r2SCAN+rVV10 predicts that C24H26CuO4 (space group P-1) has a 3d orbital population per Cu atom (occupied states) of 9.2, a DOS-weighted average of E − E_VBM over occupied Cu 3d states of -2.44 eV, a 1s orbital population per H atom (occupied states) of 0.7, a DOS-weighted average of E − E_VBM over occupied H 1s states of -5.73 eV, a 2p orbital population per C atom (occupied states) of 2.8 and a DOS-weighted average of E − E_VBM over occupied C 2p states of -5.19 eV. r2SCAN+U predicts that Cu6SnO8 (space group Fm-3m) has a minimum copper–oxygen bond distance d_min of 1.92 angstrom and a minimum tin–oxygen bond distance d_min of 2.21 angstrom. DFT (r2SCAN) gives Ba3Ca2Mg7 (space group R-3m) a ⟨V_Bader⟩(Ba) of 35.7 Å^3, a ⟨V_Bader⟩(Ca) of 20.5 Å^3 and a ⟨V_Bader⟩(Mg) of 39.4 Å^3. DFT (r2SCAN) gives magnesium gallate (space group Cm) a mean atomic volume of 10.2 Å³ per atom. r2SCAN shifted to the HSE06 gap gives Ca2Al2O5 (space group Ima2) an E_onset (direct absorption, α = 1/μm) of 6.03 eV, a theoretical energy difference ΔE (absorption onset minus band gap) of 0.73 eV, an E_onset (direct absorption, α = 10/μm) of 7.09 eV, an α_dir(589 nm) of 0.00 per μm and an ideal solar cell efficiency for a 0.5 μm thick absorber with direct absorption only of 0.0 %. DFT (r2SCAN) predicts that Ca5ScMg6 (space group Immm) has a mean atomic volume of 29.8 Å³ per atom. DFT (r2SCAN) gives RhGe4 (space group P3121) a ΔH_f of -0.13 eV per atom. DFT (r2SCAN) predicts that CaLaAg3 (space group Cmcm) has an electric field gradient (EFG) V_zz at calcium nuclei of 0.22 ×10²¹ V/m², a (V_xx − V_yy)/V_zz at the Ca site of 0.15, a magnitude of e²qQ/h at the Ca site of 0.219 MHz, a highest zero-field quadrupole resonance frequency of the Ca nuclei of 0.047 MHz, an electric field gradient (EFG) V_zz at lanthanum nuclei of 3.73 ×10²¹ V/m² and a (V_xx − V_yy)/V_zz at the La site of 0.12. DFT (r2SCAN) predicts that Pt15ZnSn4 (space group P4/mmm) has a ΔH_f of -0.39 eV per atom. r2SCAN+rVV10 predicts that CsAgGa2Br8 (space group P-3) has an in-plane (ab) hole effective mass of 4.0 m_0 and a hole effective mass along c of 5.1 m_0. r2SCAN+rVV10 predicts that Ba6IrP (space group P-31m) has a worst-axis resistivity scaling figure of merit ρ_0 × λ of 83.6 ×10⁻¹⁶ Ω m² and a charge-current spin polarization P_j of -18 %. DFT (r2SCAN) predicts that Ca4PtAgAu2 (space group R-3m) has a R at λ = 450 nm of 46 %, a R at λ = 550 nm of 63 %, a R at λ = 633 nm of 56 % and a R at λ = 650 nm of 53 %. DFT (r2SCAN) predicts that SbP4O12 (space group P21) has a ⟨V_Bader⟩(Sb) of 11.8 Å^3, a ⟨V_Bader⟩(P) of 2.9 Å^3 and a ⟨V_Bader⟩(O) of 15.8 Å^3. r2SCAN+rVV10 predicts that Rb3Pm2AcTe6 (space group C2/m) has a b-axis electron effective mass of 0.44 m_0, an effective mass m_n* for electrons 5° away from the a axis of 0.46 m_0 and a conduction-band effective mass at 5° from the normal to the (001) plane of 0.71 m_0. DFT (r2SCAN) predicts that TlGeRuO6 (space group P312) has a ⟨V_Bader⟩(Tl) of 15.6 Å^3, a ⟨V_Bader⟩(Ge) of 6.1 Å^3, a ⟨V_Bader⟩(Ru) of 9.8 Å^3 and a ⟨V_Bader⟩(O) of 12.2 Å^3. DFT (r2SCAN) gives LaNiZn2Ga (space group P4/mmm) a partial DOS of La 5d states at E_F per eV and La atom of 0.41, a partial DOS of La 4f states at E_F per eV and La atom of 0.046, a partial DOS of Ni 3d states at E_F per eV and Ni atom of 0.31, a partial DOS of Zn 3d states at E_F per eV and Zn atom of 0.003, a partial DOS of Ga 4s states at E_F per eV and Ga atom of 0.004 and a partial DOS of Ga 4p states at E_F per eV and Ga atom of 0.32. DFT (r2SCAN) predicts that Mn2Fe5AlB2 (space group P4/mbm) has a ΔH_f of -0.12 eV per atom. r2SCAN+U gives Ni2ZrSnO6 (space group R3) a formation energy relative to the convex hull of 51 meV atom⁻¹, a density of 6.27 g/cc and a DFT+SOC formation energy of -2.182 eV per atom. DFT (r2SCAN) predicts that NbW (space group Cmmm) has a shear modulus G of 76.6 GPa, a modulus of elasticity in tension of 208 GPa, a Poisson ratio of 0.36, a density of 13.7 g/cc, a K of 244 GPa and a universal anisotropy index A^U of 0.46. r2SCAN+rVV10 gives K2YbMgAs2 (space group P-4m2) an average electron effective mass of 0.48 m_0. DFT (r2SCAN) gives Rh2MnAl (space group Fm-3m) a minimum rhodium–aluminum bond distance d_min of 2.60 angstrom and a minimum rhodium–manganese bond distance d_min of 2.60 angstrom. hybrid DFT (HSE06) predicts that C12H6N4 (space group C2/c) has a theoretical band gap of 5.04 eV. DFT (r2SCAN) predicts that CoNi2Zn (space group Pmmm) has a mean atoms-in-molecules (AIM) charge on Co of 0.16 e, a mean atoms-in-molecules (AIM) charge on Ni of -0.19 e and a mean atoms-in-molecules (AIM) charge on Zn of 0.23 e. r2SCAN+SOC predicts that C2H8N6NiS2 (space group P21/c) has a spin splitting ΔE_VB of 0.00 meV, a linear spin-splitting coefficient for holes of 0.00 eV Å, a spin splitting of the conduction band of 0.00 meV and a conduction-band spin-splitting coefficient α of 0.00 eV Å.